Calculated properties

crystal & symmetry & system & method & remark & result \\
\hline
SrMgCo2F8(10-1) surface & P2/m & F termination above F and 2 F & r²SCAN+U & - & offset of occupied surface levels above the VB edge 0.26 eV; scalar surface stress ½ Tr f (positive if tensile) 1.0 N/m \\
SrV3O7 & Pnma & (110) surface, ending in O over V & r²SCAN+U & - & offset of occupied surface levels above the VB edge 0.23 eV; energy of the lowest unoccupied surface state below the CBM 0.59 eV; scalar surface stress ½ Tr f (positive if tensile) 0.1 N/m \\
monoclinic calcium gallate(100) surface & - & O termination above Ca & r²SCAN & - & offset of occupied surface levels above the VB edge 0.69 eV; scalar surface stress ½ Tr f (positive if tensile) -0.3 N/m \\
mercury(II) iodide nitrate (Hg(NO3)I) & Pnma & (013) face, half a plane of I termination above half a plane of O, half a plane of O, half a plane of N, half a plane of O, half a plane of Hg, half a plane of Hg, half a plane of O, half a plane of N, half a plane of O, half a plane of O, half a plane of I and I & r²SCAN+rVV10 & - & offset of occupied surface levels above the VB edge 0.54 eV; scalar surface stress ½ Tr f (positive if tensile) -0.1 N/m \\
SbAsO4(011) surface & P21/m & half a plane of O termination above AsO, half a plane of O and Sb & r²SCAN+rVV10 & - & offset of occupied surface levels above the VB edge 0.43 eV; energy of the lowest unoccupied surface state below the CBM 0.17 eV; scalar surface stress ½ Tr f (positive if tensile) 0.2 N/m \\
BaMn(PO4)F2(001) surface & P21/c & O termination above O (out of BaPO), F, BaP (out of BaPO) and O & r²SCAN+U & - & offset of occupied surface levels above the VB edge 0.49 eV; energy of the lowest unoccupied surface state below the CBM 0.15 eV; scalar surface stress ½ Tr f (positive if tensile) 1.5 N/m \\
NaIO2F2(010) surface & Cmcm & 2 O termination above IF2 & r²SCAN & - & offset of occupied surface levels above the VB edge 0.37 eV; energy of the lowest unoccupied surface state below the CBM 0.11 eV; scalar surface stress ½ Tr f (positive if tensile) 0.3 N/m \\
ScZrMoO6(100) surface & P42nm & O termination above 2 O & r²SCAN+U & - & offset of occupied surface levels above the VB edge 0.65 eV; scalar surface stress ½ Tr f (positive if tensile) 0.9 N/m \\
SrSi2O5 & Cmce & (112) surface, ending in half a plane of O over SiO2 & r²SCAN & - & offset of occupied surface levels above the VB edge 0.34 eV; energy of the lowest unoccupied surface state below the CBM 0.36 eV; scalar surface stress ½ Tr f (positive if tensile) 0.9 N/m \\
SrZnSbF(101) surface & P4/nmm & Sr termination above ZnF & r²SCAN & - & offset of occupied surface levels above the VB edge 0.16 eV; scalar surface stress ½ Tr f (positive if tensile) 0.1 N/m \\
Sm2SCl4 & C2/c & (100) surface, ending in Cl over Sm & r²SCAN & 4f levels left out & offset of occupied surface levels above the VB edge 0.13 eV; scalar surface stress ½ Tr f (positive if tensile) 0.9 N/m \\
LiGdCl4(101) surface & I41/a & Cl termination above Li & r²SCAN & - & offset of occupied surface levels above the VB edge 0.33 eV; scalar surface stress ½ Tr f (positive if tensile) 0.3 N/m \\
sodium peroxide (Na2O2) & P-62m & (10-10) face, Na termination above 2 O, Na and Na2O2 & r²SCAN & - & offset of occupied surface levels above the VB edge 0.93 eV; scalar surface stress ½ Tr f (positive if tensile) -0.7 N/m \\
RbMnF4·H2O(101) surface & C2/c & Rb termination above FH & r²SCAN+U & - & offset of occupied surface levels above the VB edge 0.32 eV; scalar surface stress ½ Tr f (positive if tensile) -0.1 N/m \\
lithium thioantimonite (Li3SbS3) & Pna21 & (100) face, S termination above Li & r²SCAN & - & offset of occupied surface levels above the VB edge 0.24 eV; scalar surface stress ½ Tr f (positive if tensile) -0.1 N/m \\
Ce4NS3Cl3(010) surface & Cmc21 & S termination above 2 Cl & r²SCAN & - & offset of occupied surface levels above the VB edge 0.20 eV; scalar surface stress ½ Tr f (positive if tensile) 0.4 N/m \\
tetragonal SrSnO3 & I4/mcm & (100) surface, ending in O over SrSnO & r²SCAN & - & offset of occupied surface levels above the VB edge 0.44 eV; energy of the lowest unoccupied surface state below the CBM 0.20 eV; scalar surface stress ½ Tr f (positive if tensile) 0.8 N/m \\
InNbF6(100) surface & Fm-3m & F termination above InNbF4 & r²SCAN & - & offset of occupied surface levels above the VB edge 0.30 eV; scalar surface stress ½ Tr f (positive if tensile) 0.1 N/m \\
La6IrO12(10-11) surface & R-3 & O termination above LaO & r²SCAN & - & offset of occupied surface levels above the VB edge 0.22 eV; energy of the lowest unoccupied surface state below the CBM 0.10 eV; scalar surface stress ½ Tr f (positive if tensile) -0.4 N/m \\
CoSeO4·5H2O(011) surface & P-1 & O (out of OH2) termination above 2 H (out of OH2) and H & r²SCAN+U+rVV10 & - & offset of occupied surface levels above the VB edge 0.11 eV; scalar surface stress ½ Tr f (positive if tensile) 0.5 N/m \\
ZrVO4(010) surface & C2/m & ZrVO4 termination above ZrVO4 & r²SCAN+U & - & offset of occupied surface levels above the VB edge 0.26 eV; scalar surface stress ½ Tr f (positive if tensile) 1.9 N/m \\
ordered Sr0.5Ca0.5O2(100) surface & C2 & half a plane of O termination above O & r²SCAN & - & offset of occupied surface levels above the VB edge 0.84 eV; energy of the lowest unoccupied surface state below the CBM 0.42 eV; scalar surface stress ½ Tr f (positive if tensile) 0.3 N/m \\
CaMg3SiN4(110) surface & I41/a & N termination above Ca, Ca and N & r²SCAN & - & offset of occupied surface levels above the VB edge 0.65 eV; energy of the lowest unoccupied surface state below the CBM 1.12 eV; scalar surface stress ½ Tr f (positive if tensile) 0.4 N/m \\
vacancy-ordered double perovskite cesium hexachlorostannate(331) surface & - & 2 Cl termination above CsCl & r²SCAN+rVV10 & - & offset of occupied surface levels above the VB edge 0.24 eV; scalar surface stress ½ Tr f (positive if tensile) 0.0 N/m \\
MnPO4·H2O & C2/c & (111) surface, ending in O over O & r²SCAN+U & - & offset of occupied surface levels above the VB edge 0.67 eV; energy of the lowest unoccupied surface state below the CBM 0.15 eV; scalar surface stress ½ Tr f (positive if tensile) 1.7 N/m \\
Ba2InAlSe5(100) surface & Cmc21 & Ba2InAlSe5 termination above Ba2InAlSe5 & r²SCAN+rVV10 & - & offset of occupied surface levels above the VB edge 0.21 eV; scalar surface stress ½ Tr f (positive if tensile) 0.1 N/m \\
KCu2(SO4)2(OH)2(20-1) surface & C2/m & O termination above SO and H & r²SCAN & - & offset of occupied surface levels above the VB edge 0.23 eV; scalar surface stress ½ Tr f (positive if tensile) -0.1 N/m \\
La3MnGa5O14(10-10) surface & P321 & O termination above La & r²SCAN+U & - & offset of occupied surface levels above the VB edge 0.38 eV; scalar surface stress ½ Tr f (positive if tensile) -0.5 N/m \\
21R-silicon carbide(11-20) surface & - & SiC termination above SiC & r²SCAN & - & offset of occupied surface levels above the VB edge 0.46 eV; energy of the lowest unoccupied surface state below the CBM 0.75 eV; scalar surface stress ½ Tr f (positive if tensile) -1.1 N/m \\
lithium tetrachloroaluminate (LiAlCl4) & P21/c & (100) face, Cl termination above Cl and Al & r²SCAN & - & offset of occupied surface levels above the VB edge 0.36 eV; scalar surface stress ½ Tr f (positive if tensile) 0.1 N/m \\
Sr2Mn(PO4)(P2O7) & P21/c & (001) face, half a plane of O termination above half a plane of O and P & r²SCAN+U & - & offset of occupied surface levels above the VB edge 0.15 eV; energy of the lowest unoccupied surface state below the CBM 0.22 eV; scalar surface stress ½ Tr f (positive if tensile) 2.2 N/m \\
calcium chloride (CaCl2) & P42/mnm & (101) face, Cl termination above Ca & r²SCAN+rVV10 & - & offset of occupied surface levels above the VB edge 0.23 eV; scalar surface stress ½ Tr f (positive if tensile) 0.4 N/m \\